Q: What does PBE give for Zr4V4W3Re (space group C2/m) (+2% uniaxial strain along [100], other dimensions held)?
A: The total energy per atom referenced to zero strain is 5.206 meV per atom and the axial stress under uniaxial loading (tensile positive) is 4.857 GPa.

Q: What does PET-OMAD-S (machine-learned potential) give for NbTi3C4 (space group No. 47) (+2.4% biaxial strain in the (001) plane)?
A: The total energy per atom referenced to zero strain is 17.48 meV per atom and the average in-plane normal stress (+ tensile, − compressive) is 11.21 GPa.

Q: What does PBE give for Sc2H3P3O9 (space group P63/m) (+0.75% biaxial strain in the (0001) plane)?
A: The total energy per atom referenced to zero strain is 0.109 meV per atom and the average in-plane normal stress (+ tensile, − compressive) is 0.252 GPa.

Task: estimate the PET-OMAD-S (machine-learned potential) result for β-MoSi2 (space group No. 180) (+1.2% biaxial strain in the (0001) plane).
Answer: total energy per atom referenced to zero strain 4.240 meV per atom and average in-plane normal stress (+ tensile, − compressive) 4.157 GPa

Task: estimate the PBE result for ordered Sn0.75Si0.25 (space group No. 156) (-3% biaxial strain in the (0001) plane).
Answer: total energy per atom referenced to zero strain 19.05 meV per atom and average in-plane normal stress (+ tensile, − compressive) -2.828 GPa

Q: What does CHGNet 0.3.0 (machine-learned potential) give for Pt2Si (space group I4/mmm) (+1% uniaxial strain along [001]) (remark: doubtful)?
A: The total energy per atom referenced to zero strain is 0.291 meV per atom and the axial stress under uniaxial loading (tensile positive) is 0.468 GPa.

Task: estimate the PET-OMat-S (machine-learned potential) result for CsLuC2O6 (space group No. 15) (-2% uniaxial strain along [100]).
Answer: total energy per atom referenced to zero strain 0.689 meV per atom and axial stress under uniaxial loading (tensile positive) -0.692 GPa

Task: estimate the PBE+D3(BJ) result for MoSTe (space group No. 160) (+1.2% biaxial strain in the (0001) plane).
Answer: total energy per atom referenced to zero strain 3.709 meV per atom and average in-plane normal stress (+ tensile, − compressive) 2.388 GPa

Task: estimate the PBE result for Hf3WO8 (space group No. 65) (-1% biaxial strain in the (001) plane).
Answer: total energy per atom referenced to zero strain 2.769 meV per atom and average in-plane normal stress (+ tensile, − compressive) -3.267 GPa

Task: estimate the PBEsol+D3(BJ) result for CsPbCl2Br (space group P4/mmm) (+2.4% biaxial strain in the (100) plane).
Answer: total energy per atom referenced to zero strain 7.751 meV per atom and average in-plane normal stress (+ tensile, − compressive) 1.412 GPa

Task: estimate the PET-OMat-S (machine-learned potential) result for Ti2TaWAl8 (space group No. 44) (-0.75% uniaxial strain along [100]).
Answer: total energy per atom referenced to zero strain 0.307 meV per atom and axial stress under uniaxial loading (tensile positive) -0.828 GPa

Q: What does PET-OMat-S (machine-learned potential) give for GaNbO4 (space group No. 12) (+0.75% biaxial strain in the (010) plane)?
A: The total energy per atom referenced to zero strain is 1.160 meV per atom and the average in-plane normal stress (+ tensile, − compressive) is 1.908 GPa.

Q: What does SevenNet-l3i5 (machine-learned potential) give for a sheet of WMoS4 (-1% biaxial strain in its plane)?
A: The total energy per atom referenced to zero strain is 3.133 meV per atom and the average in-plane stress σ_2D (+ tensile, − compressive) is -1.750 N/m.

Q: What does PBEsol give for PbSn4Se5 (space group No. 139) (+2.25% uniaxial strain along [100], other dimensions held)?
A: The total energy per atom referenced to zero strain is 3.793 meV per atom and the axial stress under uniaxial loading (tensile positive) is 2.002 GPa.

Task: estimate the CHGNet 0.3.0+D3(BJ) (machine-learned potential) result for HfS3 (space group P21/m) (-3% uniaxial strain along [001]).
Answer: total energy per atom referenced to zero strain 1.776 meV per atom and axial stress under uniaxial loading (tensile positive) -0.889 GPa

Q: What does optB88-vdW give for α-SnO (space group No. 129) (+1.5% biaxial strain in the (001) plane, other dimensions held)?
A: The total energy per atom referenced to zero strain is 4.132 meV per atom and the average in-plane normal stress (+ tensile, − compressive) is 2.162 GPa.

Task: estimate the MACE-MPA-0 (machine-learned potential) result for PdCrO2 (space group C2/m) (-2.25% biaxial strain in the (010) plane).
Answer: total energy per atom referenced to zero strain 12.01 meV per atom and average in-plane normal stress (+ tensile, − compressive) -7.428 GPa

Task: estimate the SevenNet-l3i5 (machine-learned potential) result for A15 Nb3Os (space group No. 223) (+2% uniaxial strain along [001]).
Answer: total energy per atom referenced to zero strain 3.186 meV per atom and axial stress under uniaxial loading (tensile positive) 2.949 GPa

Q: What does PBEsol give for Rb2SBr3I3 (space group No. 160) (+3% shear strain between [0001] and [1-100])?
A: The total energy per atom referenced to zero strain is 0.595 meV per atom and the σ_shear is 0.195 GPa.

Q: What does PET-OMat-S (machine-learned potential) give for ilmenite TiFeO3 (space group No. 148) (+6.75% shear strain between [1-100] and [0001])?
A: The total energy per atom referenced to zero strain is 5.609 meV per atom and the σ_shear is 2.691 GPa.

Q: What does PET-MAD-S 1.6 (machine-learned potential) give for HfSn3O8 (space group No. 10) (+2.4% biaxial strain in the (001) plane)?
A: The total energy per atom referenced to zero strain is 12.80 meV per atom and the average in-plane normal stress (+ tensile, − compressive) is 6.900 GPa.

Q: What does PET-MAD-S 1.6 (machine-learned potential) give for MgZn4S4Se (space group No. 160) (+2.4% biaxial strain in the (0001) plane)?
A: The total energy per atom referenced to zero strain is 9.649 meV per atom and the average in-plane normal stress (+ tensile, − compressive) is 3.043 GPa.

Task: estimate the PET-MAD-S 1.6 (machine-learned potential) result for cubic Rb2Se (+0.8% biaxial strain in the (110) plane).
Answer: total energy per atom referenced to zero strain 0.470 meV per atom and average in-plane normal stress (+ tensile, − compressive) 0.205 GPa

Q: What does WC give for ordered PbS0.5Se0.5 (space group No. 123) (+1% uniaxial strain along [001])?
A: The total energy per atom referenced to zero strain is 1.157 meV per atom and the axial stress under uniaxial loading (tensile positive) is 1.306 GPa.